First-principles data

[DFT (r2SCAN)] Ti-Mo compound Ti4Mo3 (C2/m), (100) plane strained biaxially by -3%: density of states within about 0.2 eV of the Fermi level = 1.118 states/eV per atom, energy relative to the unstrained cell = 19.46 meV/atom, mean in-plane stress, positive in tension = -6.050 GPa
[DFT (PBEsol)] Ca-Ni-Au-Ga compound Ca2NiAu3Ga4 (P-4m2), (100) plane strained biaxially by +1.2% (remark: doubtful): energy relative to the unstrained cell = 2.042 meV/atom
[PET-OMat-S (machine-learned potential)] Sr-Au-Sn compound Sr2Au6Sn (C2/m): shear modulus (Hill average) = 15.17 GPa, Young's modulus (Hill average) = 42.16 GPa, Poisson's ratio (Hill average) = 0.390, longitudinal speed of sound in a polycrystal = 2.704 km/s, transverse speed of sound in a polycrystal = 1.149 km/s, elastic Debye temperature = 134.6 K
[PET-OMat-S (machine-learned potential)] V-Mn-Fe compound VMnFe4 (F-43m), keeping the VMoFe4 lattice: bulk modulus = 141 GPa
[DFT (PBEsol)] Mn-Fe compound MnFe4 (C2/m), (001) plane strained biaxially by +3.6%: volume = 11.5 Å³/atom
[DFT (r2SCAN)] Bi3Fe3O12PbTi (R3): energy of formation = -1.70 eV/atom
[DFT (r2SCAN)] Hg2Mg2SSe3 (P3m1): lowest optical phonon at the zone centre (negative if imaginary) = 20.97 cm⁻¹
[HSE06+D3] silicon tetrabromide (I-43m): onset of strong absorption (10 per μm) = 6.322 eV, reflectance at 589 nm = 5.839 %, refractive index at 589 nm = 1.637, extinction coefficient at 589 nm = 0.000, refractive index at 193 nm = 2.175, extinction coefficient at 193 nm = 0.156
[DFT-LDA] rubidium aluminum gallium sulfide Rb2AlGaS4 (C2): energy of formation = -1.23 eV/atom
[PBEsol+DMFT] barium lanthanum manganese sulfide BaLaMn2S5 (P4/mmm), (001) plane strained biaxially by +0.75%: largest lasting moment of a d shell in the paramagnet = 3.889 μB, largest instantaneous moment of a d shell = 4.011 μB
[DFT (r2SCAN)] zinc hafnium oxide ZnHfO3 (R-3) (remark: doubtful): hole mass (harmonic mean over directions) = 1.556 m_e
[DD-PBE0] AlAsGaP (P3m1), +3% (0001) biaxial strain, out-of-plane dimension fixed: calculated band gap = 1.26 eV
[DFT (PBEsol)] O6RuSrTe (P312), (0001) plane strained biaxially by -0.75%: net moment = 0.22 μB/atom
[SCAN] Mn-Pt-In compound MnPt6In (P4/mmm), [110]–[001] shear strain: +5.4%: net moment = 0.57 μB/atom
[hybrid DFT (HSE06)] MgS4Te2Zn5 (R3): onset of strong absorption (10 per μm) = 4.092 eV, reflectance at 589 nm = 17.68 %, refractive index at 589 nm = 2.451, extinction coefficient at 589 nm = 0.000, refractive index at 193 nm = 2.774, extinction coefficient at 193 nm = 1.778
[r2SCAN-L] hafnium tantalum nitride HfTa2N (P4/nmm): volume = 15.2 Å³/atom
[HSE03] Fe-Co-Pd-Ni compound FeCoPd4Ni10 (C2/m), [010] axis strained by +1%, remaining dimensions unchanged: calculated band gap = 0.00 eV
[PET-MAD-S 1.6 (machine-learned potential)] Lu2WMo (P4mm), -1% biaxial strain in the (100) plane: volume = 21.1 Å³/atom
[DFT (r2SCAN)] Ag-Au-Zn compound Ag3AuZn (C2/c): energy of formation = -0.06 eV/atom
[DFT (PBEsol)] Heusler Co2FeGe (Fm-3m): bulk modulus = 210 GPa
[Stillinger-Weber (force field)] Cd3S6Se2Zn5 (P3m1): shear modulus (Hill average) = 35.30 GPa, Young's modulus (Hill average) = 92.03 GPa, elastic constant C11 = 128.7 GPa, elastic constant C12 = 53.44 GPa, elastic constant C13 = 51.02 GPa, elastic constant C33 = 133.4 GPa
[PBEsol+DMFT] Cr-Ir compound Cr2Ir (Fd-3m): largest lasting moment of a d shell in the paramagnet = 0.117 μB, largest instantaneous moment of a d shell = 1.901 μB, mass enhancement of the quasiparticles = 1.177
[DFT (PBEsol)] rhombohedral BiAlO3 (R3c), +2.4% uniaxial strain along [11-20]: mean electron mass = 0.38 m_e
[rVV10] niobium titanium telluride NbTi2Te6 (C2/m): density of states within about 0.2 eV of the Fermi level = 0.659 states/eV per atom